Computed values

compound; symmetry; case; method; electron affinity [eV]
In₂GaP₂As; Imm2, no. 44; (100) face, 6.2 Å film; HSE06@PBE; 4.34